Calculated properties

1. InGa3Se3S, neutral Se vacancy (next to 1 Ga and 2 In) in a sheet, 32-atom cell: r²SCAN (remark: doubtful) electron affinity 4.2 eV
2. GeP, neutral P vacancy in a sheet, 48-atom cell, P-rich: HSE06 (remark: doubtful: it includes the strain energy of another functional's geometry) formation energy 2.6 eV
3. monoclinic magnesium rhodium boride MgRh3B (space group C2): PBEsol density of states within about 0.4 eV of the Fermi level 0.640 states/eV per atom
4. orthorhombic GeGa2O4 (space group Ama2), Sn atom occupying a Ga lattice site, 1 in 12: PET-OMat-S (machine-learned potential) substitution energy 2.2 eV
5. Ba3TaNbTiO9 (space group P3m1): HSE06 (remark: doubtful: it includes the strain energy of another functional's geometry) formation energy -3.1 eV per atom
6. monoclinic barium bismuth oxide Ba5Bi2O2 (space group C2/m), (010) face, 8.3 Å film: r²SCAN electron affinity 2.2 eV
7. tetragonal ruthenium zinc tin germanide Ru4Zn2SnGe (space group P4/mmm), Mg atom occupying a Sn lattice site, 1 in 4: r²SCAN density of states within about 0.4 eV of the Fermi level 0.929 states/eV per atom
8. Hf2ZrSeTe5 (space group P3m1), Bi substituting for Hf (next to 6 Te), 1 in 8: rVV10 substitution energy 2.6 eV
9. Ba2Fe3CuGa10 (space group Cm): r²SCAN magnetic moment 0.4 μB per atom
10. monoclinic Sn4Pb4Se2Te3S3 (space group Pm): sX-LDA median energy of the optical transitions 1.846 eV
11. VHfS2Se2, 2D sheet: r2SCAN+rVV10 work function 6.0 eV
12. CoC4N6 (space group Pnnm), S substituting for N (next to 1 C), 1 in 24: PBEsol substitution energy 1.3 eV